First-principles data

r2SCAN+rVV10 predicts that triclinic AlCl4 (space group #2) has an energy separation between the two highest valence bands of 0.22 eV.
r2SCAN meta-GGA predicts that tetragonal Na2TiSi4O11·2H2O (space group #90) has an energy separation between the two highest valence bands of 0.00 eV.